formula, space group, system, theory, result
(10-10)-oriented CoMn3Sc2 surface, "P63/mmc, hexagonal", no spin, PBEsol, electron work function 3.24 eV
As3Co2La, "Pbcm, orthorhombic", -, r2SCAN+rVV10, density 7.73 g/cc; energy above the convex hull of competing phases 134 meV atom⁻¹; cohesive energy 4.53 eV/atom; DOS at the Fermi level 0.43 per eV per atom
BaF7LaMn, "P21/c, monoclinic", -, r2SCAN+U, density 5.31 g/cc; energy above the convex hull of competing phases 18 meV atom⁻¹
FeLa2Te4, "P-1, triclinic", -, r2SCAN+rVV10, E_form -1.27 eV/atom